Computed values

According to rev-vdW-DF2, TiOI in Pmmn has a V/N of 20.7 Å³/atom. According to phonons at Γ and the response to a field (r2SCAN+rVV10), Mg2PoI2 in R-3m (temperature: 300, bands: hse06, carriers: holes, doping: 19) has a static dielectric constant ε_s (AMSET input) of 11.5 and a polar phonon effective energy ħω_eff of 30 meV. At the r2SCAN with spin-orbit coupling level, Pb3MgZnTe5 in R3m shows a proportion of conduction band edge spin polarization along one axis, r2SCAN meta-GGA of 50 %, a r²SCAN spin-splitting energy ΔE at the CBM of 303 meV, a fraction of the valence-band-edge spin texture along a single axis (r2SCAN) of 50 %, a r2SCAN spin splitting at the valence band maximum of 247 meV and a r²SCAN linear spin-splitting constant α_CBM of 2.81 eV Å. At the HSE06+D3 level, BiBr3 in C2/m shows a magnetization M of 0.00 μB per atom. According to r2SCAN+rVV10, CaIrN in P4_2/mmc has a ΔH_f of -0.76 eV/atom. According to r²SCAN, SrCaN in R3m has an electrical resistivity of a square nanowire 8 nm wide at 300 K (r2SCAN) of 27.0 μΩ·cm. According to r²SCAN, Zn2Si5O12 in P1 has a density of 3.02 g/cm^3 and an E_coh of 5.88 eV/atom. According to derived from harmonic phonons (r2SCAN, with PBEsol's Born charges), Gd2NF3 in P-4m2 has a harmonic ρc_v(298 K) from r2SCAN of 2.47 MJ/(m³·K). At the r2SCAN, of the electrons alone, at long wavelengths level, NaGeP in P6_3mc shows a double refraction of 0.650 and an index of refraction of 2.994. At the r²SCAN level, CaCd2Ge2 in I4/mmm shows a density of 5.95 g/cm^3, an E_coh of 2.68 eV/atom and a DOS at the Fermi level of 0.378 per eV per atom. According to r²SCAN, RbGeI3 in R3c has a high-frequency dielectric constant ε_∞ (r2SCAN) of 5.03. At the r²SCAN level, Pd9In2Sn in P4/mmm shows an average interband ε_2 from 800 to 2500 nm of 29.7, a mean absorption cross section per unit volume of a small sphere in water at wavelengths from 700 to 1350 nm of 3.7 μm² per μm³ and a mean absorption cross section per unit volume of a small sphere in water at wavelengths from 400 to 700 nm of 15.2 μm² per μm³. According to r2SCAN+rVV10, RbKI2O4F4 in P2_1 has a ΔH_f of -1.59 eV/atom. At the GGA-PBEsol level, Li2PtP in P6_3/mmc shows a magnetization M of 0.00 μB per atom. At the r²SCAN level, LaIrC in P213 shows a density of 11.24 g/cm^3, an energy above the lowest-energy combination of other phases of 230 meV per atom, an E_coh of 6.55 eV/atom and a DOS at the Fermi level of 0.46 per eV per atom. According to HSE, BeB2C2 in Pmc2_1 has a calculated direct band gap of 1.91 eV.